Calculated properties

Calculations on an O atom (bonded to 4 In at 2.08 to 2.24 Å) in In-Zn-O in the amorphous phase (In:Zn at. ratio 5:1) (defect-free quenched configuration #3) with r2SCAN (remark: such values missed their lab check; a learned potential made the glass) yield a quadrupole coupling C_Q of ¹⁷O of 1.08 MHz and a field-gradient asymmetry η of 0.77. With r2SCAN+rVV10, we obtain for the reaction Si-N + CH3OH → Si-OCH3 + H-N of one molecule with one Si-N bond in a-Si₂N₂O (initial state with the molecule adjacent, representative 1.75 Å bond, attacked Si with 1 O + 3 N neighbours, leaving N with 3 Si neighbours at 87° and 134° to the bond) (remark: a learned potential made the glass; other bonds change too) a Bader charge of the attacked Si of 3.14 e, a Bader charge of the leaving N of -2.27 e, a Bader charge of the molecule's O of -1.33 e and a Bader charge of the transferred H of 0.68 e. With transition-state theory on rev-vdW-DF2//r2SCAN+rVV10, we obtain for the reaction SiHCl3(g) → SiCl3* + H* (dissociative adsorption; SiCl3 goes to the Sn atom and H to the Ge atom) at neighbouring atoms of two dimers in one row (bare Ge and bare Sn) on clean Ge(001)-(2×1) (in-plane supercell area 2.56 nm²) (remark: r2SCAN+rVV10 missed its lab check on barriers) a log10 of the rate of crossing the barrier in s⁻¹ (from the gas at 1 Torr, per free site, 300 °C) of -1.7, a log10 of the rate of crossing the barrier in s⁻¹ (from the gas at 1 Torr, per free site, 400 °C) of -1.3, a log10 of the rate of crossing the barrier in s⁻¹ (from the gas at 1 Torr, per free site, 500 °C) of -1.0, a log10 of the rate constant of crossing the barrier in s⁻¹ (from the adsorbed state, 300 °C) of 6.5, a log10 of the rate constant of crossing the barrier in s⁻¹ (from the adsorbed state, 400 °C) of 7.2 and a log10 of the rate constant of crossing the barrier in s⁻¹ (from the adsorbed state, 500 °C) of 7.8. With HSE06, we obtain for a complex of silicon-site magnesium and silicon-site tin in alpha-quartz silica (charge -1, spin 1/2, about C1 symmetry, nucleus: Si with 4 O at 1.60 to 1.63 Å, 3.37 Å from the atom with the most spin) (remark: HSE06, which gave the structure, may spread the hole too far) a net spin on the atom (in its Voronoi cell) of 0.003 electrons, a net s spin on the atom (in its PAW sphere) of -0.001 electrons, a net p spin on the atom (in its PAW sphere) of -0.001 electrons and a net d spin on the atom (in its PAW sphere) of 0.005 electrons. Calculations on Si–O bond cleavage in the low-k organosilicate cluster model Si(CH₃)₂(OH)–OSiH₃ by OH⁻ with N(CH₃)₄⁺ in aqueous solution (3 additional explicit water molecules, 1 M preassociated etchant, associative pathway) with PBE0-D3(BJ)/SMD//B3LYP-D4 (remark: this method missed its lab check) yield a Gibbs energy of the reactant complex relative to the separated reactants (25 °C) of -11.4 kJ/mol, a Gibbs energy of the first transition state relative to the separated reactants (Si-O forms, 25 °C) of 58.4 kJ/mol, a Gibbs energy of the intermediate relative to the separated reactants (adduct, 25 °C) of 50.0 kJ/mol, a Gibbs energy of the second transition state relative to the separated reactants (Si-O breaks, 25 °C) of 56.9 kJ/mol and a Gibbs energy of the product complex relative to the separated reactants (25 °C) of -14.1 kJ/mol. Calculations on the fluorine interstitial in hexagonal zirconium diboride (ZrB₂) (P6/mmm, #191) (in 1 bar HF + 1 bar H₂, provided no compound precipitates) with r2SCAN+rVV10 on rescaled r2SCAN geometries (remark: not checked against measurements) yield a log10 of the solubility in F atoms per host atom (100 °C) of -77.4, a log10 of the solubility in F atoms per host atom (400 °C) of -45.2 and a log10 of the solubility in F atoms per host atom (800 °C) of -30.2. Calculations on a surface Al atom (bonded to 5 O, and to O of the adsorbate; 1.7 Å below the adsorbate-free surface's top heavy atom) beside intact adsorbed acetic acid on OH-terminated α-Al₂O₃(1-102) with terminal and bridging OH densities of 4.1 and 4.1 nm⁻², respectively (adsorption density 0.82 nm⁻²) with HSE06 ΔSCF on r2SCAN+rVV10 geometries (remark: its calibration, in a metal, may not carry over; a bond of the surface opens) yield a core-level Al 2p3/2 binding energy (from the vacuum level of the adsorbate-free surface, calibrated to one measured line) of 78.88 eV. With RPBE, we obtain for a single Pd adatom on bare TaC(100) (remark: the same calculation in r2SCAN+rVV10 missed its lab check on metal adatoms) an adsorption energy from the free atom (negative if bound) of -2.668 eV. Calculations on an O atom (bonded to 1 In and 3 Zn; 3.38 Å from the defect) at an O vacancy holding one H (charge -1; as H on metal; the missing O was bonded to 1 In, 1 Ga and 1 Zn; nearest metals Zn at 1.7 Å, Ga at 1.7 Å, In at 2.3 Å, In at 2.8 Å and Zn at 3.2 Å) in amorphous In-Ga-Zn oxide (In:Ga:Zn = 2:1:3) with r2SCAN (remark: not checked against measurements; a learned potential made the glass; it may ionize in a larger cell; metals trap two of the electrons, and in HSE06 such forms are almost never as stable as charge +1; without the cell's charged background, about 0.2 eV higher per unit of positive charge; with the core hole its sign may differ) yield an initial-state O 1s binding-energy shift (relative to its element's mean in the defect-free film) of -0.05 eV and an initial-state O 1s binding-energy shift (relative to the same atom without the defect) of -0.22 eV. With optB86b-vdW on r2SCAN geometries, we obtain for dissolved Mn in orthorhombic iridium monosilicide (IrSi) (Pnma, #62) (element-rich limits at μ_i = μ_i(pure element) or where a vacancy formation energy reaches zero, other compounds neglected) (remark: the same calculation in r2SCAN missed its lab check) an equilibrium activation energy of diffusion by Ir vacancies, from its most stable site (Ir-rich) of 4.23 eV and an equilibrium activation energy of diffusion by Ir vacancies, from its most stable site (Si-rich) of 2.93 eV. Calculations on a complex of nitrogen-site carbon and a vacancy on the nitrogen sublattice in beta-silicon nitride (on N bonded to 3 Si at 1.73 Å on average and N bonded to 3 Si at 1.74 Å on average, magnetization 1 μB per cell at charge +1 and 0 μB per cell at charge 0, not the lowest-energy form at charge +1) with HISS (remark: one charge is never the lowest (negative U); one vibration describes it poorly; such barriers missed their lab check, and real ones can be far lower) yield a classical capture barrier from the configuration-coordinate curves (hole capture at charge 0) of 0.09 eV and a Marcus capture barrier (hole capture at charge 0) of 0.02 eV. Calculations on a complex of hafnium-site tungsten and a vacancy on the oxygen sublattice in monoclinic hafnium oxide (P2₁/c, #14) (charge 0, spin 1, on the O site with 4 Hf at a mean 2.20 Å, about C1 symmetry, nucleus: O with 2 Hf at 2.04 to 2.10 Å and 1 W at 2.06 Å, 2.06 Å from the atom with the most spin) with r2SCAN on HSE06 geometries (remark: in a test radical the isotropic part was over 25% off the all-electron value) yield an isotropic ¹⁷O hyperfine coupling a of -3.78 MHz and an axial ¹⁷O hyperfine coupling b (A∥ = a + 2b) of -3.17 MHz. With r2SCAN ΔSCF on r2SCAN+rVV10 geometries, we obtain for a Cl atom (in Cl3Ti; bonded to Ti) of the adsorbed product of the step O-H* + TiCl4 → O-TiCl3* + HCl on hydroxyl-terminated bixbyite Y₂O₃(111) with 3.1 bridging OH groups per square nanometer (adsorption density 0.52 nm⁻²) (remark: its lab check passed, but had no case like this; the product may have lower forms) a core-level Cl 2p3/2 binding energy (from the vacuum level of the adsorbate-free surface, calibrated to one measured line) of 201.95 eV. With rev-vdW-DF2, we obtain for N₂H₄* → 2 NH₂* at an Rh(211) surface covered beforehand by 1.7 (EtCp) per square nanometre (slab cell with a surface area of 1.78 nm²) a N-N distance in the transition state (breaking bond) of 1.84 Å, a magnitude of the transition state's imaginary frequency (rigid slab) of 381 cm-1, a net Bader charge on the adsorbate in the transition state of -0.04 e and a zero-point correction to the forward barrier of -0.10 eV. Calculations on adsorbed CCHCHCCHC on the Mo–Si-terminated t-MoSi₂(110) surface (t = tetragonal) with rev-vdW-DF2 (remark: this method missed its lab check) yield a formation energy (against CH4(g) and H2(g)) of 6.27 eV. Calculations on Au migration by the vacancy mechanism in ZrSi2 (Cmcm) (on Zr's site, paired with a vacancy of Zr, axes c < a < b) with RPBE on r2SCAN geometries (remark: not checked against measurements) yield a solute-vacancy binding energy (positive if they attract) of 0.10 eV.